Within r2SCAN meta-GGA, Ca4As2HBr in R-3m (R-3m order with 20% unlike pairs) (remark: doubtful: the cell's symmetry or starting geometry may have kept it from a lower structure) is found to have an energy relative to the R-3m order with 40% unlike pairs of 249.4 meV/atom.

Within DFT-LDA, SiSb2Te4 in R-3m (R-3m order with 20% unlike pairs) (remark: doubtful: it includes the strain energy of another functional's geometry) is found to have an energy relative to the R-3m order with 40% unlike pairs of 9.431 meV/atom.